Calculated properties

Q: What does HSE06 hybrid DFT give for W replacing Ti in rutile (titanium(IV) oxide) (remark: a charge may not be stable)?
A: The zero phonon line (hole capture at charge +1) is 2.99 eV, the relaxation energy (hole capture at charge +1) is 1.11 eV, the mean phonon energy (hole capture at charge +1) is 82 meV, the lower bound on the Huang Rhys factor (hole capture at charge +1) is 13.5, the classical barrier to nonradiative capture (hole capture at charge +1) is 0.80 eV and the emission peak if radiative (hole capture at charge +1) is 1.88 eV.

Q: What does HSE06 hybrid DFT give for Mo in an interstitial position in 3C-carborundum (remark: a lower state may be missing; this method missed its lab check on levels)?
A: The zero phonon line (electron capture at charge +2) is 1.39 eV, the relaxation energy (electron capture at charge +2) is 0.75 eV, the mean phonon energy (electron capture at charge +2) is 57 meV, the lower bound on the Huang Rhys factor (electron capture at charge +2) is 13.2, the classical barrier to nonradiative capture (electron capture at charge +2) is 0.14 eV and the emission peak if radiative (electron capture at charge +2) is 0.65 eV.

Q: What does HSE06 hybrid DFT give for Ce replacing B in h-boron nitride (remark: not checked against measurements)?
A: The zero phonon line (electron capture at charge +1) is 3.32 eV, the relaxation energy (electron capture at charge +1) is 0.59 eV, the mean phonon energy (electron capture at charge +1) is 110 meV, the lower bound on the Huang Rhys factor (electron capture at charge +1) is 5.4, the classical barrier to nonradiative capture (electron capture at charge +1) is 3.13 eV and the emission peak if radiative (electron capture at charge +1) is 2.73 eV.

Q: What does r2SCAN with HSE06 band edges give for K on Zr's site in ZrO2 (P42/nmc)?
A: The zero phonon line (electron capture at charge -1) is 3.52 eV, the relaxation energy (electron capture at charge -1) is 3.28 eV, the mean phonon energy (electron capture at charge -1) is 65 meV, the lower bound on the Huang Rhys factor (electron capture at charge -1) is 50.3 and the classical barrier to nonradiative capture (electron capture at charge -1) is 0.00 eV.

Task: estimate the r2SCAN+rVV10 with HSE06 band edges result for Zn in an interstitial position in diarsenic triselenide (As2Se3) (C2/m, no. 12) (remark: a lower state may be missing; this method missed its lab check on levels).
Answer: zero phonon line (hole capture at charge +1) 0.62 eV and relaxation energy (hole capture at charge +1) 0.54 eV

Q: What does HSE06 hybrid DFT give for Na in an interstitial position in ordered Hf0.5Zr0.5O2 (P-1, no. 2) (ordered alloy) (remark: a lower state may be missing; the carriers may be the host's own; this method missed its lab check on levels)?
A: The zero phonon line (hole capture at charge 0) is 5.07 eV, the relaxation energy (hole capture at charge 0) is 0.98 eV, the emission peak if radiative (hole capture at charge 0) is 4.09 eV and the emission width at 300 K (hole capture at charge 0) is 0.64 eV.

Task: estimate the HSE06 hybrid DFT result for H replacing Te in zinc telluride (ZnTe) (remark: this method missed its lab check on levels).
Answer: zero phonon line (hole capture at charge -2) 1.96 eV, relaxation energy (hole capture at charge -2) 0.49 eV, mean phonon energy (hole capture at charge -2) 18 meV, classical barrier to nonradiative capture (hole capture at charge -2) 1.11 eV, emission peak if radiative (hole capture at charge -2) 1.47 eV and emission width at 300 K (hole capture at charge -2) 0.38 eV

Q: What does DD-RSH-CAM give for Sr on Al's site in wurtzite AlN (P63mc) (remark: a lower state may be missing; this method missed its lab check on levels)?
A: The zero phonon line (electron capture at charge 0) is 4.41 eV, the relaxation energy (electron capture at charge 0) is 0.84 eV, the mean phonon energy (electron capture at charge 0) is 74 meV, the lower bound on the Huang Rhys factor (electron capture at charge 0) is 11.4, the classical barrier to nonradiative capture (electron capture at charge 0) is 3.78 eV and the emission peak if radiative (electron capture at charge 0) is 3.57 eV.

Task: estimate the r2SCAN+rVV10 with HSE06 band edges result for W in an interstitial position in wurtzite cadmium(II) selenide (remark: a lower state may be missing; an unsure finite-size correction).
Answer: zero phonon line (hole capture at charge +2) 1.18 eV, relaxation energy (hole capture at charge +2) 0.55 eV, mean phonon energy (hole capture at charge +2) 14 meV, lower bound on the Huang Rhys factor (hole capture at charge +2) 38.2, classical barrier to nonradiative capture (hole capture at charge +2) 0.18 eV and emission width at 300 K (hole capture at charge +2) 0.40 eV

Q: What does HSE06 hybrid DFT give for Er replacing Sn in rutile tin(IV) oxide (P4_2/mnm, no. 136) (remark: a lower state may be missing; not checked against measurements)?
A: The zero phonon line (electron capture at charge 0) is 2.36 eV, the relaxation energy (electron capture at charge 0) is 1.20 eV, the mean phonon energy (electron capture at charge 0) is 47 meV, the lower bound on the Huang Rhys factor (electron capture at charge 0) is 25.5, the classical barrier to nonradiative capture (electron capture at charge 0) is 0.28 eV and the emission peak if radiative (electron capture at charge 0) is 1.17 eV.

Q: What does HSE06 hybrid DFT give for Cu replacing Ti in rhombohedral barium metatitanate (remark: this method missed its lab check on levels)?
A: The zero phonon line (hole capture at charge -3) is 3.11 eV, the relaxation energy (hole capture at charge -3) is 0.99 eV, the mean phonon energy (hole capture at charge -3) is 73 meV, the lower bound on the Huang Rhys factor (hole capture at charge -3) is 13.6, the classical barrier to nonradiative capture (hole capture at charge -3) is 1.13 eV and the emission peak if radiative (hole capture at charge -3) is 2.12 eV.

Q: What does DD-RSH-CAM give for Ce replacing La in A-type lanthanum sesquioxide (remark: not checked against measurements)?
A: The zero phonon line (hole capture at charge 0) is 3.53 eV, the relaxation energy (hole capture at charge 0) is 1.57 eV, the mean phonon energy (hole capture at charge 0) is 56 meV, the lower bound on the Huang Rhys factor (hole capture at charge 0) is 27.9, the classical barrier to nonradiative capture (hole capture at charge 0) is 0.61 eV and the emission peak if radiative (hole capture at charge 0) is 1.96 eV.

Task: estimate the HSE06 hybrid DFT result for W on Al's site in ScAl7N8 (Cm) (an ordered alloy, on the 2a site with 4 N neighbours at a mean 1.91 Å).
Answer: zero phonon line (electron capture at charge +2) 2.90 eV, relaxation energy (electron capture at charge +2) 0.75 eV, mean phonon energy (electron capture at charge +2) 88 meV, lower bound on the Huang Rhys factor (electron capture at charge +2) 8.5, classical barrier to nonradiative capture (electron capture at charge +2) 1.55 eV and emission peak if radiative (electron capture at charge +2) 2.15 eV

Task: estimate the DD-RSH-CAM result for Zr replacing Cd in wurtzite cadmium monosulfide (P6_3mc, no. 186).
Answer: zero phonon line (hole capture at charge +1) 2.22 eV, relaxation energy (hole capture at charge +1) 0.42 eV, mean phonon energy (hole capture at charge +1) 37 meV, lower bound on the Huang Rhys factor (hole capture at charge +1) 11.3, classical barrier to nonradiative capture (hole capture at charge +1) 1.93 eV and emission peak if radiative (hole capture at charge +1) 1.80 eV

Q: What does r2SCAN with HSE06 band edges give for Cr on Mg's site in MgO (Fm-3m) (remark: this method missed its lab check on levels)?
A: The zero phonon line (hole capture at charge 0) is 4.84 eV, the relaxation energy (hole capture at charge 0) is 1.55 eV, the mean phonon energy (hole capture at charge 0) is 68 meV, the lower bound on the Huang Rhys factor (hole capture at charge 0) is 22.6, the classical barrier to nonradiative capture (hole capture at charge 0) is 1.74 eV and the emission width at 300 K (hole capture at charge 0) is 0.82 eV.

Q: What does HSE06 hybrid DFT give for Cl on C's site in C (Fd-3m)?
A: The zero phonon line (electron capture at charge +1) is 2.73 eV, the relaxation energy (electron capture at charge +1) is 0.70 eV, the mean phonon energy (electron capture at charge +1) is 73 meV, the lower bound on the Huang Rhys factor (electron capture at charge +1) is 9.6, the classical barrier to nonradiative capture (electron capture at charge +1) is 1.46 eV and the emission peak if radiative (electron capture at charge +1) is 2.03 eV.

Task: estimate the DD-RSH-CAM result for Ta on Ge's site in alpha-GeSe (Pnma) (remark: a charge may not be stable).
Answer: zero phonon line (electron capture at charge +1) 0.73 eV

Task: estimate the DD-RSH-CAM result for Sn replacing S in rhombohedral moly disulfide (Wyckoff 3a site, 3-fold coordinated by Mo, mean neighbour distance 2.40 Å).
Answer: zero phonon line (electron capture at charge 0) 0.83 eV, relaxation energy (electron capture at charge 0) 0.10 eV, mean phonon energy (electron capture at charge 0) 24 meV, lower bound on the Huang Rhys factor (electron capture at charge 0) 4.1, classical barrier to nonradiative capture (electron capture at charge 0) 1.39 eV and emission peak if radiative (electron capture at charge 0) 0.74 eV

Q: What does r2SCAN with HSE06 band edges give for Sn on Cu's site in Cu2O (Pn-3m)?
A: The zero phonon line (hole capture at charge 0) is 1.49 eV, the relaxation energy (hole capture at charge 0) is 0.09 eV and the emission width at 300 K (hole capture at charge 0) is 0.16 eV.

Task: estimate the DD-RSH-CAM result for N replacing F in α-calcium difluoride.
Answer: zero phonon line (electron capture at charge +1) 7.29 eV, relaxation energy (electron capture at charge +1) 6.39 eV, mean phonon energy (electron capture at charge +1) 71 meV, lower bound on the Huang Rhys factor (electron capture at charge +1) 90.4 and classical barrier to nonradiative capture (electron capture at charge +1) 0.03 eV

Q: What does DD-RSH-CAM give for Y replacing Ge in quartz-type germanium(IV) oxide (remark: this method missed its lab check on levels)?
A: The zero phonon line (electron capture at charge 0) is 4.86 eV, the relaxation energy (electron capture at charge 0) is 1.96 eV, the mean phonon energy (electron capture at charge 0) is 53 meV, the lower bound on the Huang Rhys factor (electron capture at charge 0) is 36.9, the classical barrier to nonradiative capture (electron capture at charge 0) is 1.08 eV and the emission peak if radiative (electron capture at charge 0) is 2.90 eV.

Q: What does DD-RSH-CAM give for Ru on Ti's site in tetragonal PbTiO3 (P4mm)?
A: The zero phonon line (hole capture at charge -1) is 2.20 eV, the relaxation energy (hole capture at charge -1) is 1.03 eV, the mean phonon energy (hole capture at charge -1) is 72 meV, the classical barrier to nonradiative capture (hole capture at charge -1) is 0.33 eV, the emission peak if radiative (hole capture at charge -1) is 1.17 eV and the emission width at 300 K (hole capture at charge -1) is 0.68 eV.

Q: What does HSE06 hybrid DFT give for Ta in an interstitial position in monoclinic hafnium(IV) oxide (remark: a lower state may be missing; this method missed its lab check on levels)?
A: The zero phonon line (hole capture at charge +3) is 3.05 eV, the relaxation energy (hole capture at charge +3) is 0.94 eV, the mean phonon energy (hole capture at charge +3) is 65 meV, the lower bound on the Huang Rhys factor (hole capture at charge +3) is 14.6, the classical barrier to nonradiative capture (hole capture at charge +3) is 1.18 eV and the emission peak if radiative (hole capture at charge +3) is 2.11 eV.

Task: estimate the r2SCAN with HSE06 band edges result for Zr replacing Si in β-trisilicon tetranitride.
Answer: zero phonon line (hole capture at charge -1) 4.55 eV, relaxation energy (hole capture at charge -1) 1.01 eV, mean phonon energy (hole capture at charge -1) 91 meV, lower bound on the Huang Rhys factor (hole capture at charge -1) 11.1, classical barrier to nonradiative capture (hole capture at charge -1) 3.11 eV and emission width at 300 K (hole capture at charge -1) 0.73 eV

Task: estimate the HSE06 hybrid DFT result for C on In's site in zinc-blende InP (F-43m) (remark: this method missed its lab check on levels).
Answer: zero phonon line (hole capture at charge 0) 1.03 eV

Q: What does DD-RSH-CAM give for B in an interstitial position in 2H-molybdenum(IV) telluride (P6_3/mmc, no. 194) (remark: a lower state may be missing; a charge may not be stable; this method missed its lab check on levels)?
A: The zero phonon line (electron capture at charge +1) is 0.60 eV, the relaxation energy (electron capture at charge +1) is 0.19 eV, the mean phonon energy (electron capture at charge +1) is 23 meV, the lower bound on the Huang Rhys factor (electron capture at charge +1) is 8.3, the classical barrier to nonradiative capture (electron capture at charge +1) is 0.21 eV and the emission peak if radiative (electron capture at charge +1) is 0.41 eV.

Task: estimate the r2SCAN with HSE06 band edges result for a substitutional Br atom in germanium (Ge) (remark: an unsure finite-size correction; this method missed its lab check on levels).
Answer: zero phonon line (hole capture at charge 0) 0.41 eV, relaxation energy (hole capture at charge 0) 0.21 eV, mean phonon energy (hole capture at charge 0) 14 meV and classical barrier to nonradiative capture (hole capture at charge 0) 0.04 eV

Q: What does HSE06 hybrid DFT give for Ru in an interstitial position in cubic yttrium sesquioxide (Ia-3, no. 206) (remark: a lower state may be missing; this method missed its lab check on levels)?
A: The zero phonon line (hole capture at charge +1) is 3.63 eV, the relaxation energy (hole capture at charge +1) is 1.54 eV, the mean phonon energy (hole capture at charge +1) is 53 meV, the lower bound on the Huang Rhys factor (hole capture at charge +1) is 29.0, the classical barrier to nonradiative capture (hole capture at charge +1) is 0.71 eV and the emission peak if radiative (hole capture at charge +1) is 2.09 eV.